Simulation summary

PBEsol gives IrRh<sub>3</sub> [P4/mmm] a bulk resistivity at room temperature of 5.3 uOhm cm. PBEsol predicts that AgIn [I4<sub>1</sub>/amd] has a bulk resistivity at room temperature of 10.0 uOhm cm. r²SCAN predicts that TaHfW3 [I4mm] has a bulk resistivity at room temperature of 12.1 uOhm cm. PBEsol gives Al<sub>5</sub>IrNi<sub>2</sub>Ru<sub>2</sub> [P4mm] a bulk resistivity at room temperature of 12.7 uOhm cm. PBEsol predicts that CNTa<sub>2</sub>Zr<sub>2</sub> [P2/m] has a bulk resistivity at room temperature of 46.3 uOhm cm. PBEsol gives Ge<sub>2</sub>IrPd [Pmc2<sub>1</sub>] a bulk resistivity at room temperature of 25.7 uOhm cm. r²SCAN gives GaNb<sub>2</sub> [I4/mmm] a bulk resistivity at room temperature of 54.2 uOhm cm. PBEsol predicts that SSb<sub>2</sub>Sc<sub>3</sub> [P-3m1] has a bulk resistivity at room temperature of 37.9 uOhm cm. PBEsol predicts that La<sub>2</sub>RuZn<sub>3</sub> [R-3m] has a bulk resistivity at room temperature of 76.8 uOhm cm. r²SCAN predicts that CoPtSi<sub>4</sub> [P4/mmm] (9 GPa) has a bulk resistivity at room temperature of 13.9 uOhm cm. PBEsol gives Y2Sc6N [Fm-3m] a bulk resistivity at room temperature of 97.0 uOhm cm. r²SCAN predicts that CdCuPt<sub>2</sub> [P4mm] (fixed Pt<sub>2</sub>AuCu cell) (remark: doubtful) has a bulk resistivity at room temperature of 5.4 uOhm cm. When TiGe (Pnma) is measured, the resistivity is 152.2 μΩ cm (298 K). PBEsol predicts that TiGe [Pnma] (remark: doubtful) has a bulk resistivity at room temperature of 26.8 uOhm cm. PBEsol gives SrPdCu2 [R-3m] (on the lattice of SrAgCu2) a bulk resistivity at room temperature of 8.2 uOhm cm. PBEsol gives MoP [P-6m2] a bulk resistivity at room temperature of 10.2 uOhm cm. r²SCAN predicts that Cu<sub>2</sub>Ru [I4/mmm] has a bulk resistivity at room temperature of 19.5 uOhm cm. PBEsol predicts that La2Ir2Ag [Immm] (on the lattice of La2Ir2Cu) has a bulk resistivity at room temperature of 46.3 uOhm cm. r²SCAN gives MoN<sub>4</sub>Ti<sub>3</sub> [P-6m2] (fixed W<sub>3</sub>MoN<sub>4</sub> cell) a bulk resistivity at room temperature of 67.9 uOhm cm. PBEsol predicts that RhB [Immm] has a bulk resistivity at room temperature of 36.9 uOhm cm. PBEsol gives Ta3In [P4/mmm] a bulk resistivity at room temperature of 26.5 uOhm cm. PBEsol gives AlMg<sub>5</sub>Pd [P4/mmm] a bulk resistivity at room temperature of 6.8 uOhm cm. r²SCAN gives ZrAg2In4 [P4/mmm] a bulk resistivity at room temperature of 17.9 uOhm cm. r²SCAN predicts that SrAlPd2Ga [I-4m2] (on the lattice of SrMgPd2Ga) has a bulk resistivity at room temperature of 13.5 uOhm cm. PBEsol predicts that Ag<sub>3</sub>Mo<sub>2</sub>Pt<sub>3</sub> [Amm2] (remark: doubtful) has a bulk resistivity at room temperature of 147.5 uOhm cm.